DFT results

Calculations on WYBaKO6 (space group F-43m) (temperature: 300) with derived from AMSET without the carriers' screening of phonons (r2SCAN's bands fitted to HSE06's, with spin-orbit coupling), and from the phonons' Boltzmann equation (r2SCAN) yield a maximum n-type thermoelectric figure of merit at 900 K (κL scaled from 300 K) of 0.56. With derived from AMSET without the carriers' screening of phonons (r2SCAN's bands fitted to HSE06's, with spin-orbit coupling), and from the phonons' Boltzmann equation (r2SCAN+rVV10), we obtain for pyrite-type CdS2 (temperature: 300) a maximum n-type thermoelectric figure of merit at 900 K (κL scaled from 300 K) of 0.92. With derived from AMSET without the carriers' screening of phonons (r2SCAN's bands fitted to HSE06's, with spin-orbit coupling), and from the phonons' Boltzmann equation (r2SCAN+U), we obtain for copper gold oxide (Cu3AuO2) (space group R-3m) (temperature: 300) a maximum n-type thermoelectric figure of merit at 900 K (κL scaled from 300 K) of 0.94. Calculations on UBiBaKO7 (space group Imma) (temperature: 300) with derived from AMSET without the carriers' screening of phonons (r2SCAN's bands fitted to HSE06's, with spin-orbit coupling), and from the phonons' Boltzmann equation (r2SCAN) yield a maximum n-type thermoelectric figure of merit at 900 K (κL scaled from 300 K) of 0.63.